DFT results

According to r2SCAN, AlFe4Zr in F-43m, no. 216 has a field gradient Vzz (Zr) of 0.00 ×10²¹ V/m², a field gradient Vzz (Fe) of -7.24 ×10²¹ V/m², a field gradient's asymmetry (Fe) of 0.00 and a field gradient Vzz (Al) of 0.00 ×10²¹ V/m².

At the r2SCAN level, Sr3Np2PuN6 in C2/m shows a magnetic moment of 0.83 μB/atom.

At the r2SCAN+rVV10 level, Rb2InHCl6 in Cm shows a nearest neighbours (H–Cl) of 1.30 Å, a nearest neighbours (In–Cl) of 2.42 Å and a nearest neighbours (Rb–Cl) of 3.33 Å.

At the r2SCAN+U level, NiIrO4 in I41md shows a states at Fermi level with spin-orbit coupling of 0.37 per eV per atom.